DFT results

Compound & Space group & Theory & Result \\
\hline
NiFr2Br5 & No. 107 & r2SCAN+U+rVV10 & ΔH_f -1.19 eV atom⁻¹ \\
MgCoZn2 & I4/mmm & r²SCAN & Drude plasma energy ħΩ_p 4.90 eV; square root of the mean-square Fermi velocity 7.08 ×10⁵ m/s; figure of merit ρ_0λ 19.3 ×10⁻¹⁶ Ω m²; minimum plasma energy ħω_p 3.72 eV; ω_p,max 5.39 eV; figure of merit ρλ along the optimal transport axis 17.2 ×10⁻¹⁶ Ω m² \\
Ga4Ba5Se10 & No. 42 & r2SCAN+rVV10 & Ba 5p electron count per atom (filled states) 6.0; centre of gravity of the occupied Ba 5p states with respect to the top of the valence band -12.61 eV; Ga 4s electron count per atom (filled states) 1.1; centre of gravity of the occupied Ga 4s states with respect to the top of the valence band -6.83 eV; Ga 4p electron count per atom (filled states) 1.8; Se 4p electron count per atom (filled states) 5.0 \\
CoMo2 & No. 140 & r²SCAN & ⟨ε_2^inter⟩ (800–2500 nm) 54 \\